Calculated properties

According to GGA-PBEsol, chromium incorporated on the vanadium sublattice (Cr_V) (next to 12 V and 2 Zn) in ZnV₈ (I4/mmm, no. 139) (on 1 of 24 sublattice sites) has a substitution energy E_sub of 0.11 eV.

According to HSE, indium incorporated on the cadmium sublattice (In_Cd) (site 4 of 6) in HgCd₆S₄Se₃ (R3m, no. 160) (on 1 of 18 sublattice sites) (remark: doubtful: it includes the strain energy of another functional's geometry) has a substitution energy E_sub of 0.97 eV.

At the r2SCAN+D3(BJ)-ATM level, zinc incorporated on the aluminum sublattice (Zn_Al) (site 4 of 5) in Al₅CuTi₄ (P3m1, no. 156) (on 1 of 20 sublattice sites) shows a substitution energy E_sub of 0.50 eV.

According to LDA, indium incorporated on the zinc sublattice (In_Zn) in ZnHg₂CdTe₄ (P-42m, no. 111) (on 1 of 4 sublattice sites) (remark: doubtful: it includes the strain energy of another functional's geometry) has a substitution energy E_sub of 0.30 eV.